DFT results

BaNi(CO3)2 (R-3)
functional: r2SCAN+U shifted to the HSE06 gap
n_∞: 1.71
ε_inf: 2.91
RI at 589 nm: 1.73
long-wavelength refractive-index anisotropy: 0.176
Δn at 589 nm: 0.187
Abbe number V_d: 54

sodium uranium oxide (Na2UO3) (C2/m)
functional: r2SCAN+U shifted to the HSE06 gap
n_∞: 1.87
ε_inf: 3.51
RI at 589 nm: 1.94
long-wavelength refractive-index anisotropy: 0.142
Δn at 589 nm: 0.204
direct-transition absorption onset at α = 1 × 10⁴ cm⁻¹: 2.66 eV

barium neptunium fluoride (Ba2NpF8) (C2/m)
functional: r2SCAN shifted to the HSE06 gap
n_∞: 1.58
ε_inf: 2.49
RI at 589 nm: 1.59
long-wavelength refractive-index anisotropy: 0.013
Δn at 589 nm: 0.013
Abbe number V_d: 82

Ba2PCl (R-3m)
functional: r2SCAN+rVV10 shifted to the HSE06 gap
n_∞: 2.31
ε_inf: 5.35
RI at 589 nm: 2.67
long-wavelength refractive-index anisotropy: 0.017
Δn at 589 nm: 0.023
direct-transition absorption onset at α = 1 × 10⁴ cm⁻¹: 1.85 eV

LuOCl (R-3m)
functional: r2SCAN+rVV10 shifted to the HSE06 gap
n_∞: 1.89
ε_inf: 3.57
RI at 589 nm: 1.91
long-wavelength refractive-index anisotropy: 0.026
Δn at 589 nm: 0.028
Abbe number V_d: 50

Fr3K(SeO3)2 (P-3m1)
functional: r2SCAN shifted to the HSE06 gap
n_∞: 1.70
ε_inf: 2.91
RI at 589 nm: 1.73
long-wavelength refractive-index anisotropy: 0.070
Δn at 589 nm: 0.074
Abbe number V_d: 41

K5AuPoO2 (P4/mmm)
functional: r2SCAN shifted to the HSE06 gap with spin–orbit coupling
n_∞: 1.88
ε_inf: 3.54
RI at 589 nm: 1.99
long-wavelength refractive-index anisotropy: 0.136
Δn at 589 nm: 0.193
direct-transition absorption onset at α = 1 × 10⁴ cm⁻¹: 2.63 eV

magnesium cobalt chloride (Mg2CoCl6) (P-31m)
functional: r2SCAN+U+rVV10 shifted to the HSE06 gap
n_∞: 1.75
ε_inf: 3.07
RI at 589 nm: 1.78
long-wavelength refractive-index anisotropy: 0.034
Δn at 589 nm: 0.037
Abbe number V_d: 46

cesium protactinium chloride (Cs3PaCl8) (I-42m)
functional: r2SCAN+rVV10 shifted to the HSE06 gap
n_∞: 1.77
ε_inf: 3.13
RI at 589 nm: 1.83
long-wavelength refractive-index anisotropy: 0.035
Δn at 589 nm: 0.055
Abbe number V_d: 13

Ba5As4 (Cmce)
functional: r2SCAN+rVV10 shifted to the HSE06 gap
n_∞: 2.95
ε_inf: 8.68
RI at 589 nm: 3.63
long-wavelength refractive-index anisotropy: 0.023
Δn at 589 nm: 0.241
direct-transition absorption onset at α = 1 × 10⁴ cm⁻¹: 1.56 eV

Na2AgMnF8 (Cmmm)
functional: r2SCAN+U shifted to the HSE06 gap
n_∞: 1.60
ε_inf: 2.55
RI at 589 nm: 1.64
long-wavelength refractive-index anisotropy: 0.185
Δn at 589 nm: 0.249
Abbe number V_d: 12

LiSbTe3O12 (P2)
functional: r2SCAN shifted to the HSE06 gap
n_∞: 1.90
ε_inf: 3.60
RI at 589 nm: 1.94
long-wavelength refractive-index anisotropy: 0.082
Δn at 589 nm: 0.083
Abbe number V_d: 33